First-principles data

HSE06 + transition-state theory with r²SCAN prefactors predicts that a-In-Sn-O (In:Sn = 5:1) containing an H_i defect (155-atom supercell, sample 3) (remark: a learned potential made the glass; the activation energy is too high, to judge by measurements on In-Ga-Zn oxides) has an activation energy of diffusion for the defect in the +1 charge state, 100–400 °C of 1.38 eV and a log10 of the Arrhenius prefactor of the diffusivity in cm²/s for charge +1 between 100 and 400 °C of -0.5.
r2SCAN meta-GGA predicts that cleavage through a sheet of Be on Cu sites in the (100) plane of Cu (Fm-3m, No. 225) (beryllium sheet concentration 3.92/nm², equivalent to 1 in every 4 primitive planar cells, neutral supercell, split at an interlayer distance of 1.79 Å) has a normal traction Tn at rigid opening δ = 0.25 Å of 17.6 GPa, a normal traction Tn at rigid opening δ = 0.45 Å of 23.0 GPa, a normal traction Tn at rigid opening δ = 0.59 Å of 23.9 GPa, a normal traction Tn at rigid opening δ = 0.65 Å of 23.7 GPa, a normal traction Tn at rigid opening δ = 0.9 Å of 21.4 GPa and a normal traction Tn at rigid opening δ = 1.4 Å of 13.2 GPa.
r2SCAN meta-GGA gives a zirconium–oxygen divacancy (VZr–VO) in ordered Hf0.5Zr0.5O2 (Pc, No. 7) (O site, 1 Hf + 2 Zr neighbours at a mean 2.11 Å, net moment 0 μB at charge 0 and 1 μB at charge -1) (remark: one charge is never the lowest (negative U); such energies were too low in their lab check) a vertical emission energy for recombination of a conduction band electron with the defect in charge state 0 of 0.22 eV.
LDA on r²SCAN+rVV10 geometries gives a freestanding HfO2 membrane with (010) faces and 6 cation layers, derived from the polar oIII polymorph (Pca2_1) (P ∥ c, bare 2×1 slab cell, 2 Al-for-Hf substitution(s) and 1 O vacancy per 53 Å², dopants mid-film) (remark: not checked against measurements; the doped film is only metastable; its sign can depend on which middle layer the dopants took) a change in the vacuum-level step ΔE_vac due to doping (high-E_vac minus low-E_vac surface, labeled before doping) of 0.23 eV.
PBE0-D3(BJ)/SMD//B3LYP-D4 predicts that the aqueous cleavage of the Ti-O bond of Ti(OH)3-OTi(OH)3 (a cluster model of TiO2) by HF2⁻ (2 further explicit waters, etchant at 1 mol/L, a path on which the metal first binds the new group) (remark: this method missed its lab check; the metal has fewer neighbors than in many solids, so may react far more easily than its film; the metal may hold too few waters; ωB97M-V's barriers on metals are below measured ones; forms with a further bridge, which can be much lower, were left out) has a maximum Gibbs energy rise from the reactants or any minimum to a later transition state at 25 °C of 46.5 kJ mol⁻¹ and a log10 k (Eyring, per bond, k in s⁻¹, 25 °C, 1 M etchant) of 4.6.
CCSD(T)//ωB97X-D3(BJ) gives the gas-phase DEA channel W(CO)3(N2) + e⁻ → W(CO)2(N2)⁻ + CO (remark: not checked against measurements) a thermodynamic energy threshold E_thr at 0 K of 0.55 eV.
rev-vdW-DF2 gives atomic O adsorbed on Ru(0001) precovered with 1.3 cod per nm² (1.59 nm² cell, cod: 1,5-cyclooctadiene) (remark: this method missed its lab check on clean surfaces) an E_form using H2O gas and H2 gas as references of -0.59 eV.
G0W0@ωB97X-D3(BJ)//ωB97X-D3(BJ) gives gaseous Ru(CO)3(PMe3) (name: tricarbonyl(trimethylphosphine)ruthenium) (remark: not checked against measurements) a BE of occupied level 7 (levels counted from the highest, degeneracies grouped) of 14.6 eV, a BE of occupied level 8 (levels counted from the highest, degeneracies grouped) of 14.7 eV, a BE of occupied level 9 (levels counted from the highest, degeneracies grouped) of 14.9 eV, a BE of occupied level 10 (levels counted from the highest, degeneracies grouped) of 15.1 eV, a BE of occupied level 11 (levels counted from the highest, degeneracies grouped) of 15.3 eV and a BE of occupied level 12 (levels counted from the highest, degeneracies grouped) of 15.5 eV.
HSE06 hybrid DFT gives W replacing C (WC) in CN4Si2 (Aea2, No. 41) (remark: a charge may not be stable; a further charge may be stable; the carriers may be the host's own) a minimum stable charge state of -4 e.
HSE06 on r²SCAN geometries gives an O atom (bonded to 2 Ga and 1 Zn; 1.67 Å from the defect) at interstitial H (charge +1; as a hydroxyl; nearest metals Zn at 2.3 Å, Ga at 2.3 Å, Zn at 2.8 Å, Ga at 2.9 Å and Ga at 3.0 Å) in amorphous In-Ga-Zn oxide (In:Ga:Zn = 1:3:2) (remark: such values missed their lab check; a learned potential made the glass; includes a lasting rearrangement of the glass) a nuclear quadrupole coupling constant C_Q of ¹⁷O of 4.05 MHz.
r²SCAN on r²SCAN+rVV10 geometries gives an O atom (bonded to C, and to Si of the surface; accepting an H bond from O) of intact adsorbed MeCHO on amorphous Si2N2O surface with NH2, OH and NH densities of 1.7, 3.4 and 3.4 nm⁻², respectively (θ = 0.85 nm⁻²) (remark: one small patch, and a learned potential made the glass; the surface is metastable, as it has a lower form; at best metastable, as a reacted form is lower) a ground-state QTAIM charge of O of -1.36 e, an O Bader charge (core-hole state, incl. hole charge) of -0.79 e and a change in adsorbate Bader electron population from the ground state to the core-hole state (overestimates electron transfer) of 0.29.
HSE06 hybrid DFT predicts that antisite Al on the N sublattice (AlN) in AlN (μ_tot(q = 0) = 2 μB, μ_tot(q = -1) = 1 μB) (remark: such values missed their lab check) has an emission linewidth at 0 K for electron capture by the 0 charge state of 0.48 eV and an emission FWHM at 0 K for hole capture in charge state -1 of 0.49 eV.
ωB97M-V/SMD//B3LYP-D4 predicts that aqueous-phase Si–F hydrolysis of Si(OH)3-F by H2O (+6 explicit H2O, pure H2O, associative, not the lowest path found) (remark: this method missed its lab check) has a maximum Gibbs energy rise from the reactants or any minimum to a later transition state at 25 °C of 70.7 kJ mol⁻¹.
PBEsol on r²SCAN geometries predicts that B on Ta's site in amorphous Ni50Ta50 (mean over sites) (remark: the same calculation in r2SCAN missed its lab check; a learned potential made the glass; some hops differ from the host atom's; only 1 site gave a value; sites were chosen for an easy hop of the host's atom) has a ΔQ relative to Ta self-diffusion (ΔEm − Eb, vacancy mechanism, Eb > 0 for attraction) of 1.04 eV.
r²SCAN+rVV10 predicts that the reaction F* + H* → HF(g) (recombinative desorption) at an adatom and the nearest rest atom (Ge-F and Ge-H) on otherwise clean Ge(111)-2×2 with adatoms (1.66 nm² cell) (remark: this method missed its lab check on barriers) has an Ea of 1.36 eV and a reverse activation energy from the adsorbed products of 0.48 eV.
r²SCAN+rVV10 gives one O atom on free-standing monolayer h-BN with a divacancy (where the atom lands) a separation from the middle plane of the host sheet of 0.03 Å, an O Bader charge of -1.59 e, a PAW-sphere magnetic moment of O of 0.00 μ_B, a nearest-neighbor distance from guest O to sheet B of 1.38 Å, a largest shift in position of a sheet atom of 0.45 Å and a total spin magnetic moment of 0.00 μ_B.
PBEsol on HSE06 geometries gives La on Zr's site next to N on O's site in monoclinic ZrO2 (P21/c) (charge +3, spin 1/2, on the O site with 3 Zr at a mean 2.09 Å, about C1 symmetry, nucleus: Zr with 7 O at 2.04 to 2.31 Å, 3.08 Å from the atom with the most spin) a ⁹¹Zr quadrupole coupling constant CQ of -35.0 MHz and an atomic spin population (Voronoi partitioning) of 0.014 electrons.
harmonic transition-state theory on rev-vdW-DF2 gives the N2H4 + F → NH2NH + HF reaction with all species adsorbed on Ir(100) (remark: this method missed its lab check on barriers) a log10 of the backward rate constant in site⁻¹ s⁻¹ at 300 °C and unit coverages of 10.5.
r2SCAN meta-GGA gives an O atom (bonded to 2 Ga and 1 Zn; 3.21 Å from the defect) at interstitial H (charge -1; as a hydroxyl; nearest metals Ga at 2.4 Å, Ga at 2.5 Å, In at 2.5 Å, Ga at 3.3 Å and Ga at 3.5 Å) in amorphous In-Ga-Zn-O (In:Ga:Zn = 1:4:1) (remark: such values missed their lab check; a learned potential made the glass; the structure isn't a minimum in HSE06; metals trap two of the electrons, and in HSE06 such forms are almost never as stable as charge +1; includes a lasting rearrangement of the glass) a nuclear quadrupole coupling constant C_Q of ¹⁷O of 2.96 MHz and a quadrupole asymmetry parameter η of 0.36.
LAK on r²SCAN geometries predicts that a Ga atom (bonded to 4 O; 3.66 Å from the defect) at an O vacancy (charge +2; the missing O was bonded to 3 Ga; nearest metals Ga at 2.2 Å, Ga at 2.5 Å, Ga at 2.5 Å, Ga at 3.0 Å and Ga at 3.6 Å) in non-crystalline Ga2O3 (remark: such values missed their lab check; a learned potential made the glass; the sign means little, as η is near 1) has a ⁷¹Ga quadrupolar coupling constant C_Q of -15.9 MHz.
LAK + defect scattering theory predicts that interstitial O next to a vacancy of Ca in Al2Ca (Fd-3m) (remark: not checked against measurements) has a dilute-limit defect resistivity per at.% of 16.4 μΩ cm per at.%.
PBE0-D3(BJ)/SMD//B3LYP-D4 with no outer waters and a literature proton hydration energy gives the aqueous equilibrium [Mg(C2H4NO2)(H2O)4]⁺ ⇌ [Mg(C2H4NO2)(OH)(H2O)3] + H⁺ (ligand, in any protonation state: glycinate) (remark: the same calculation in ωB97M-V/SMD missed its lab check; the method's mean absolute error on like measurements is 4.1 log units) an acidity constant pK_a at 25 °C of 15.5.
HISS predicts that a Ge vacancy near the interface of SiO2 on Si0.5Ge0.5(001) strained to Si (9.0 Å into the Si0.5Ge0.5 from interface 2, at a site bonded to 2 Ge + 2 Si) (remark: one site in one model; a nearby site is lower; a lower state of another sort isn't counted; the defect moves or rebonds away from this site; not converged with the cell's size; the same calculation in HSE06 missed its lab check) has a U_eff (q = -2) of 0.64 eV and a U_eff (q = -3) of 0.30 eV.
ωB97X-D3(BJ) predicts that the prereaction complex for the ligand exchange Ru(CH3)2Cl2(g) + Al(CH3)3(g) → Ru(CH3)3Cl(g) + Al(CH3)2Cl(g) (triplet state) has a r_Al–Cl (bond formed during the reaction) of 2.31 Å and an Al-Cl Mayer bond order (bond formed by the reaction) of 0.54.